Computed values

Task: estimate the r2SCAN meta-GGA result for monoclinic Mg5CdO6 [C2/m].
Answer: max. polar LO freq. 684 cm-1

Q: What does r2SCAN meta-GGA give for hexagonal BABF (BaAl(BO3)F2) [P-62c]?
A: The max. polar LO freq. is 1383 cm-1.

Task: estimate the r2SCAN and r2SCAN+rVV10 result for monoclinic Cd(H2PO4)2·2H2O [P2_1/c].
Answer: max. polar LO freq. 3393 cm-1

Q: What does r2SCAN meta-GGA give for δ-lithium aluminum oxide?
A: The max. polar LO freq. is 860 cm-1.

Task: estimate the r2SCAN meta-GGA result for orthorhombic BaSr3Si2 [Pmc2_1].
Answer: max. polar LO freq. 245 cm-1

Q: What does r2SCAN and r2SCAN+rVV10 give for monoclinic Zn4(P2S6)3 [C2/m]?
A: The max. polar LO freq. is 640 cm-1.

Task: estimate the r2SCAN and r2SCAN+rVV10 result for rhombohedral KYTe2 [R-3m].
Answer: max. polar LO freq. 197 cm-1

Task: estimate the r2SCAN meta-GGA result for orthorhombic RbHfF5 [Cmce].
Answer: max. polar LO freq. 590 cm-1

Q: What does r2SCAN meta-GGA give for GaTaO4 [Pnc2]?
A: The max. polar LO freq. is 827 cm-1.

Q: What does PBEsol+U give for A-type Eu2O3 [P-3m1]?
A: The max. polar LO freq. is 587 cm-1.

Q: What does r2SCAN meta-GGA give for AlPO4 [P21]?
A: The max. polar LO freq. is 1282 cm-1.

Q: What does r2SCAN and r2SCAN+rVV10 give for rhombohedral TlScSe2 [R-3m]?
A: The max. polar LO freq. is 296 cm-1.

Task: estimate the r2SCAN and r2SCAN+rVV10 result for orthorhombic Ca2MgBi2 [Cmc2_1].
Answer: max. polar LO freq. 263 cm-1

Q: What does r2SCAN and HSE06 give for trigonal CaMn2As2 [P-3m1]?
A: The max. polar LO freq. is 265 cm-1.

Task: estimate the r2SCAN meta-GGA result for monoclinic GaAl2As3 [Cc].
Answer: max. polar LO freq. 386 cm-1

Q: What does r2SCAN+U and HSE06 give for triclinic Rb2Co(H2P2O7)2·2H2O [P-1]?
A: The max. polar LO freq. is 3480 cm-1.

Task: estimate the r2SCAN+rVV10 and PBEsol+U result for Cs2MnP2Se6 [P21/c].
Answer: max. polar LO freq. 491 cm-1

Q: What does r2SCAN and r2SCAN+rVV10 give for orthorhombic arsenic selenide (As2Se3) [Pnma]?
A: The max. polar LO freq. is 281 cm-1.

Q: What does r2SCAN meta-GGA give for monoclinic calcium magnesium metasilicate (CaMgSi2O6) [C2/c]?
A: The max. polar LO freq. is 1120 cm-1.

Task: estimate the r2SCAN meta-GGA result for monoclinic RbBe2F5 [C2].
Answer: max. polar LO freq. 1050 cm-1

Task: estimate the r2SCAN meta-GGA result for trigonal SrPtWO6 [P312].
Answer: max. polar LO freq. 705 cm-1

Q: What does r2SCAN+U and PBEsol+U give for triclinic La5Mo4O16 [P1]?
A: The max. polar LO freq. is 755 cm-1.

Q: What does r2SCAN meta-GGA give for tetragonal BaMgO2 [P4/nmm]?
A: The max. polar LO freq. is 582 cm-1.

Q: What does r2SCAN meta-GGA give for Mg2SeS [R-3m]?
A: The max. polar LO freq. is 367 cm-1.

Q: What does r2SCAN meta-GGA give for YMgO(BO3) [Pnma]?
A: The max. polar LO freq. is 1376 cm-1.

Task: estimate the r2SCAN meta-GGA result for perrierite-type Sr4Ti5Si4O22 [C2/m].
Answer: max. polar LO freq. 1147 cm-1

Task: estimate the r2SCAN and HSE06 result for tetragonal Ag2MnSnS4 [I-4].
Answer: max. polar LO freq. 366 cm-1

Q: What does r2SCAN meta-GGA give for La3WO6(BO3) [P63]?
A: The max. polar LO freq. is 1321 cm-1.

Q: What does r2SCAN meta-GGA give for dolomite-type BaTi(BO3)2 [R-3]?
A: The max. polar LO freq. is 1404 cm-1.

Q: What does r2SCAN and r2SCAN+rVV10 give for rhombohedral Ba2TeSe [R-3m]?
A: The max. polar LO freq. is 159 cm-1.

Task: estimate the r2SCAN and HSE06 result for tetragonal Sr4CuZnW2O12 [P4/m].
Answer: max. polar LO freq. 775 cm-1

Q: What does r2SCAN meta-GGA give for monoclinic Ru2AsP3 [Pm]?
A: The max. polar LO freq. is 485 cm-1.